First-principles data

According to r2SCAN+rVV10 and HSE06, hexagonal lanthanum aluminum vanadium selenide La3AlVSe7 [P63] has a largest longitudinal e of 1.19 C/m², a largest longitudinal d of 52.3 pC/N, a largest shear d of 58.5 pC/N, a size of hydrostatic d of 7.0 pC/N, a largest longitudinal g of 247 mV m/N and a largest thickness coupling k2 of 13.9 %.
At the DFT-r2SCAN level, CaAlSiO4(OH) [P212121] shows a largest longitudinal e of 0.11 C/m², a largest longitudinal d of 0.7 pC/N, a largest shear d of 2.6 pC/N, a size of hydrostatic d of 0.0 pC/N, a largest longitudinal g of 8.4 mV m/N and a largest thickness coupling k2 of 0.1 %.